Simulation summary

PET-OMat-S+D3(BJ) (machine-learned potential) run on ordered Sc0.6Al0.4N (I4/mmm, tetragonal) finished: atomic volume = 10 Å3/atom
PET-MAD-S 1.6 (machine-learned potential) run on ordered Ga0.125Al0.875P (Pm, monoclinic), ε_[010] = +2%, uniaxial finished: E_strain = 3.299 meV/atom, uniaxial stress σ (positive in tension) = 2.520 GPa
DFT-r2SCAN run on La2Al3In (Pmm2), +2% biaxial strain in the (001) plane finished: mean density of states in a window of roughly ±0.2 eV centred on EF = 0.493 states/eV per atom
PET-OMAD-S (machine-learned potential) run on In2Sb2SeTe5 (Cm) finished: lowest q = 0 optical phonon frequency ν_opt (minus sign if imaginary) = 37.22 cm^-1
PET-MAD-S 1.6 (machine-learned potential) run on Al4Ga3As7 (R3m), +0.75% shear strain between [1-100] and [0001] finished: E_strain = 0.150 meV/atom, shear stress σs = 0.275 GPa
SevenNet-l3i5 (machine-learned potential) run on Hf2N3O4Sc3 (Immm, orthorhombic) finished: formation energy from the elements = -2.2 eV/atom
WC run on TiNi (P4/nmm), at 7.5 GPa finished: computed band gap Eg = 0.0 eV [experimental value: TiNi (austenite, Pm-3m) at ambient pressure: band gap = 0 eV (metallic, no gap)]
BLYP run on BiInNi6 (Pmm2, orthorhombic) (remark: doubtful) finished: mean density of states in a window of roughly ±0.2 eV centred on EF = 0.799 states/eV per atom